Task: estimate the DFT-PBEsol result for RuSc₃C₄ (Immm, #71).
Answer: density of states within about 0.2 eV of the Fermi energy 0.369 states/eV per atom

Task: estimate the DFT (LDA) result for Mo₂WHfN₄ (P2/m, #10).
Answer: density of states within about 0.2 eV of the Fermi energy 0.448 states/eV per atom